When AlGa5P6 [No. 21] is calculated with PBE, the mean atomic volume is 20.8 Å^3/atom.

When Ni2SrBa3O6 [No. 9] is calculated with r²SCAN, the max. atomic spin moment ms is 1.540 μB.

When pyrite-type iron diselenide is calculated with PBEsol (remark: without LO-TO splitting), the maximum zone-center phonon frequency (no LO-TO splitting) is 314 1/cm.

When elpasolite cesium lithium lanthanum chloride [No. 225] is calculated with r²SCAN, the static dielectric constant κ is 10.0.

When W4Mo [Fmmm] (-0.5% biaxial strain in the (100) plane) is calculated with PBE, the unit cell dimension a is 3.192 Å, the unit-cell parameter b is 4.478 Å, the c is 22.39 Å, the mass density is 17.25 g/cc, the avg. NN distance rNN is 2.746 Å and the shortest bond length from W to its first coordination sphere is 2.744 Å.

We ran LAK on Sn8AuPd [No. 21] and found that its D(E) averaged from about 0.2 eV below to about 0.2 eV above EF is 0.387 states/eV per atom.

We ran PBEsol on KZnLuH6 [P3m1] and found that its computed energy band gap is 0.87 eV.

We ran GFN1-xTB (tight binding) on SnSi2Ge3 [No. 119] ((001)-plane biaxial strain: -0.75%) and found that its E_strained − E_unstrained is 0.862 meV per atom and its mean in-plane stress σ∥ (positive = tensile) is -0.755 GPa.

We ran PBE+U on Cs4Cu3NiF12 [Im-3m] and found that its unit cell dimension a is 8.514 Å.

We ran PBEsol on Ru3Co3Ni [R3m] (+1.5% uniaxial strain along [0001]) and found that its net magnetization is 0.67 μ_B/atom.

We ran r²SCAN on CoCa2F6 [No. 64] and found that its max. atomic spin moment ms is 2.750 μB.

When ordered Mg0.375Zn0.625O [No. 44] ((010)-plane biaxial strain: +1.5%) is calculated with LDA, the electron effective mass is 0.22 m_e.

When Cs2FCl [No. 127] (in the Cs2FBr lattice) is calculated with PBEsol (remark: without LO-TO splitting), the maximum zone-center phonon frequency (no LO-TO splitting) is 201 1/cm.

We ran PET-OMAD-S (machine-learned potential) on W4GaS8 [F-43m] (+0.75% biaxial strain in the (001) plane) and found that its mean atomic volume is 17.5 Å^3/atom.

When VTiSr2O6 [No. 123] is calculated with LDA, the D(E) averaged from about 0.2 eV below to about 0.2 eV above EF is 0.262 states/eV per atom, the spin polarisation of the electronic states near the Fermi level is 31.54 % and the max. atomic spin moment ms is 0.462 μB.

We ran MACE-MPA-0 (machine-learned potential) on SiN2O7 [No. 176] and found that its mean atomic volume is 10.2 Å^3/atom.